Formula	Symmetry	Case	Functional	Remark	Formation energy [eV]
HfMoAs	P31m	neutral H interstitial, 27-atom cell, from the pure elements	r²SCAN	-	-0.04
Sn6Ge7Si3	Pm	neutral Sn on the Ge site (site 2 of 7), 32-atom cell, from the pure elements	GGA-PBEsol	-	-0.05
RhPtNi2Ge2	P4mm	neutral Rh-site vacancy, 24-atom cell, from the pure elements	LDA	doubtful: it includes the strain energy of another functional's geometry	1.10
RaSr2F6	I4/mmm	neutral Ra vacancy, 36-atom cell, from the pure elements	HSE	doubtful: it includes the strain energy of another functional's geometry	14.98
Hf4RhCu	P4/mmm	neutral Rh on the Hf site (next to 9 Hf and 4 Rh), 24-atom cell, from the pure elements	HSE	doubtful: it includes the strain energy of another functional's geometry	0.01
Pt2SSe3	-	neutral S-site vacancy (site 1 of 2) in a sheet, 36-atom cell, from the pure elements	TM	doubtful: it includes the strain energy of another functional's geometry	2.17
RuOsTe4	P2/m	neutral Te on the Os site, 24-atom cell, from the pure elements	BEEF-vdW	doubtful: it includes the strain energy of another functional's geometry	4.26
Hf3ZrS2Se6	P3m1	neutral Se-on-S antisite (site 2 of 2), 36-atom cell, from the pure elements	MACE-MPA-0+D3(BJ) (machine-learned potential)	-	0.45
Hf2N	Pnnm	neutral N interstitial, 24-atom cell, N-rich	HSE	doubtful: it includes the strain energy of another functional's geometry	-3.01
LaScPd2	P4/mmm	neutral La on the Pd site, 32-atom cell, from the pure elements	optB88-vdW	doubtful: it includes the strain energy of another functional's geometry	2.80
Sc6O	P-31m	neutral Sc vacancy, 28-atom cell, Sc-rich	HSE	doubtful: it includes the strain energy of another functional's geometry	2.05
Mo3InS3	P63/m	neutral In self-interstitial, 28-atom cell, from the pure elements	GGA-PBEsol	-	1.37
Mg3CdF8	Cmmm	neutral Mg vacancy (site 2 of 2), 24-atom cell, from the pure elements	GGA-PBEsol	-	12.60
Ga3Al2N2P3	Cm	neutral Ga-site vacancy (site 2 of 3), 30-atom cell, from the pure elements	AM05	doubtful: it includes the strain energy of another functional's geometry	4.19
RbTlClBr	P4/mmm	neutral Tl-site vacancy, 32-atom cell, from the pure elements	GGA-PBEsol	-	1.91
YbPd2Si2	I4/mmm	neutral Si-site vacancy, 25-atom cell, from the pure elements	r²SCAN	-	1.93